Computed values

Q: What does the Bethe-Salpeter equation (on r2SCAN's bands) give for BeB3O5F [Pc]?
A: The binding energy of the lowest singlet exciton by the Bethe-Salpeter equation is 1.047 eV, the separation of the lowest singlet from the first that isn't dark is 0.000 meV and the height of the lowest singlet exciton above the lowest triplet is 153.9 meV.

Task: estimate the the Bethe-Salpeter equation (on r2SCAN's bands) result for MgB2O4 [I-4, #82].
Answer: binding energy of the lowest singlet exciton by the Bethe-Salpeter equation 0.719 eV, height of the first bright exciton above the lowest singlet 0.000 meV, total oscillator strength of the first bright exciton 3.03 per nm³, best-polarised oscillator strength of the first bright exciton 9.1 per nm³ and height of the lowest singlet exciton above the lowest triplet 115.4 meV

Task: estimate the the Bethe-Salpeter equation (on r2SCAN's bands) result for Cs2P4S11 [C2, #5] (gap: HSE06).
Answer: binding energy of the lowest singlet exciton by the Bethe-Salpeter equation 0.823 eV and height of the lowest singlet exciton above the lowest triplet 206.3 meV

Task: estimate the the Bethe-Salpeter equation (on r2SCAN's bands) result for ordered Cs0.5Na0.5TlBeF4 [P-3m1, #164].
Answer: binding energy of the lowest singlet exciton by the Bethe-Salpeter equation 1.443 eV, height of the first bright exciton above the lowest singlet 19 meV, total oscillator strength of the first bright exciton 11.16 per nm³, best-polarised oscillator strength of the first bright exciton 16.7 per nm³ and height of the lowest singlet exciton above the lowest triplet 1193.6 meV

Task: estimate the the Bethe-Salpeter equation (on r2SCAN's bands) result for RbKGe2Cl6 [Pc] (gap: HSE06).
Answer: binding energy of the lowest singlet exciton by the Bethe-Salpeter equation 0.504 eV and height of the first bright exciton above the lowest singlet 0.000 meV

Task: estimate the the Bethe-Salpeter equation (on r2SCAN's bands) result for double perovskite TaAlSr2O6.
Answer: binding energy of the lowest singlet exciton by the Bethe-Salpeter equation 0.893 eV and height of the lowest singlet exciton above the lowest triplet 220.0 meV

Q: What does the Bethe-Salpeter equation (on r2SCAN's bands) give for Li2Ba2BeSi5O14 [C2] (gap: G0W0)?
A: The binding energy of the lowest singlet exciton by the Bethe-Salpeter equation is 0.829 eV, the total oscillator strength of the first bright exciton is 0.32 per nm³, the best-polarised oscillator strength of the first bright exciton is 1.0 per nm³ and the height of the lowest singlet exciton above the lowest triplet is 131.1 meV.

Q: What does the Bethe-Salpeter equation (on r2SCAN's bands) give for Lu4Ba3O9 [R3, #146]?
A: The binding energy of the lowest singlet exciton by the Bethe-Salpeter equation is 0.445 eV and the separation of the lowest singlet from the first that isn't dark is 0.000 meV.

Q: What does the Bethe-Salpeter equation (on r2SCAN's bands) give for NaNO2 [Imm2, #44]?
A: The binding energy of the lowest singlet exciton by the Bethe-Salpeter equation is 4.596 eV, the height of the first bright exciton above the lowest singlet is 2966 meV, the total oscillator strength of the first bright exciton is 0.21 per nm³, the best-polarised oscillator strength of the first bright exciton is 0.6 per nm³ and the height of the lowest singlet exciton above the lowest triplet is 1094.1 meV.

Task: estimate the the Bethe-Salpeter equation (on r2SCAN's bands) result for Li2SiF6 [P2_12_12, #18] (gap: HSE06).
Answer: binding energy of the lowest singlet exciton by the Bethe-Salpeter equation 2.130 eV and height of the lowest singlet exciton above the lowest triplet 296.2 meV

Q: What does the Bethe-Salpeter equation (on r2SCAN's bands) give for BeBaP2O7 [C2, #5]?
A: The binding energy of the lowest singlet exciton by the Bethe-Salpeter equation is 1.157 eV, the height of the first bright exciton above the lowest singlet is 0.000 meV, the total oscillator strength of the first bright exciton is 0.22 per nm³, the best-polarised oscillator strength of the first bright exciton is 0.7 per nm³ and the height of the lowest singlet exciton above the lowest triplet is 251.1 meV.

Q: What does the Bethe-Salpeter equation (on r2SCAN's bands) give for AlHTe [Pmn2_1, #31]?
A: The binding energy of the lowest singlet exciton by the Bethe-Salpeter equation is 0.307 eV and the height of the lowest singlet exciton above the lowest triplet is 60.0 meV.

Task: estimate the the Bethe-Salpeter equation (on r2SCAN's bands) result for LiLuW2O8 [P2/c].
Answer: binding energy of the lowest singlet exciton by the Bethe-Salpeter equation 1.221 eV, height of the first bright exciton above the lowest singlet 0.000 meV, separation of the lowest singlet from the first that isn't dark 0.000 meV, total oscillator strength of the first bright exciton 0.12 per nm³, best-polarised oscillator strength of the first bright exciton 0.4 per nm³ and height of the lowest singlet exciton above the lowest triplet 344.7 meV

Q: What does the Bethe-Salpeter equation (on r2SCAN's bands) give for B4O5F2 [Pna2_1, #33]?
A: The binding energy of the lowest singlet exciton by the Bethe-Salpeter equation is 1.380 eV, the height of the first bright exciton above the lowest singlet is 116 meV, the separation of the lowest singlet from the first that isn't dark is 116 meV, the total oscillator strength of the first bright exciton is 0.64 per nm³, the best-polarised oscillator strength of the first bright exciton is 1.9 per nm³ and the height of the lowest singlet exciton above the lowest triplet is 176.5 meV.

Task: estimate the the Bethe-Salpeter equation (on r2SCAN's bands) result for ThTl2F6 [P-62m, #189].
Answer: binding energy of the lowest singlet exciton by the Bethe-Salpeter equation 0.786 eV, height of the first bright exciton above the lowest singlet 0.000 meV, total oscillator strength of the first bright exciton 2.88 per nm³, best-polarised oscillator strength of the first bright exciton 8.7 per nm³ and height of the lowest singlet exciton above the lowest triplet 643.5 meV

Q: What does the Bethe-Salpeter equation (on r2SCAN's bands) give for alpha-quartz-type AlPO4?
A: The binding energy of the lowest singlet exciton by the Bethe-Salpeter equation is 1.198 eV, the height of the first bright exciton above the lowest singlet is 1083 meV, the separation of the lowest singlet from the first that isn't dark is 59 meV, the total oscillator strength of the first bright exciton is 0.21 per nm³, the best-polarised oscillator strength of the first bright exciton is 0.6 per nm³ and the height of the lowest singlet exciton above the lowest triplet is 198.7 meV.

Q: What does the Bethe-Salpeter equation (on r2SCAN's bands) give for LiSi2N3 [Cmc2_1, #36]?
A: The binding energy of the lowest singlet exciton by the Bethe-Salpeter equation is 0.730 eV, the height of the first bright exciton above the lowest singlet is 41 meV, the separation of the lowest singlet from the first that isn't dark is 41 meV, the total oscillator strength of the first bright exciton is 0.19 per nm³, the best-polarised oscillator strength of the first bright exciton is 0.6 per nm³ and the height of the lowest singlet exciton above the lowest triplet is 205.6 meV.

Task: estimate the the Bethe-Salpeter equation (on r2SCAN's bands) result for ordered Ba0.5Ca0.5MoO4 [C2/c, #15].
Answer: binding energy of the lowest singlet exciton by the Bethe-Salpeter equation 2.677 eV, height of the first bright exciton above the lowest singlet 349 meV, separation of the lowest singlet from the first that isn't dark 349 meV, total oscillator strength of the first bright exciton 0.13 per nm³, best-polarised oscillator strength of the first bright exciton 0.4 per nm³ and height of the lowest singlet exciton above the lowest triplet 359.6 meV

Task: estimate the the Bethe-Salpeter equation (on r2SCAN's bands) result for LiBF4 [I-4, #82].
Answer: binding energy of the lowest singlet exciton by the Bethe-Salpeter equation 2.799 eV, height of the first bright exciton above the lowest singlet 860 meV, total oscillator strength of the first bright exciton 2.76 per nm³ and best-polarised oscillator strength of the first bright exciton 8.3 per nm³

Q: What does the Bethe-Salpeter equation (on r2SCAN's bands) give for WLi2O4-IV [C2/c, #15]?
A: The binding energy of the lowest singlet exciton by the Bethe-Salpeter equation is 1.614 eV, the height of the first bright exciton above the lowest singlet is 0.000 meV, the separation of the lowest singlet from the first that isn't dark is 0.000 meV, the total oscillator strength of the first bright exciton is 0.47 per nm³, the best-polarised oscillator strength of the first bright exciton is 1.4 per nm³ and the height of the lowest singlet exciton above the lowest triplet is 328.2 meV.

Q: What does the Bethe-Salpeter equation (on r2SCAN's bands) give for ordered PbHf0.5Ti0.5O3 [R3m, #160]?
A: The binding energy of the lowest singlet exciton by the Bethe-Salpeter equation is 0.255 eV.

Q: What does the Bethe-Salpeter equation (on r2SCAN's bands) give for MgSiF6 [P312, #149]?
A: The binding energy of the lowest singlet exciton by the Bethe-Salpeter equation is 1.876 eV, the height of the first bright exciton above the lowest singlet is 0.000 meV, the separation of the lowest singlet from the first that isn't dark is 0.000 meV, the total oscillator strength of the first bright exciton is 0.13 per nm³, the best-polarised oscillator strength of the first bright exciton is 0.2 per nm³ and the height of the lowest singlet exciton above the lowest triplet is 336.5 meV.

Task: estimate the the Bethe-Salpeter equation (on r2SCAN's bands) result for Ba2Si2O5Cl2 [R32, #155] (gap: HSE06).
Answer: binding energy of the lowest singlet exciton by the Bethe-Salpeter equation 0.939 eV, height of the first bright exciton above the lowest singlet 0.000 meV, total oscillator strength of the first bright exciton 0.75 per nm³, best-polarised oscillator strength of the first bright exciton 1.1 per nm³ and height of the lowest singlet exciton above the lowest triplet 160.7 meV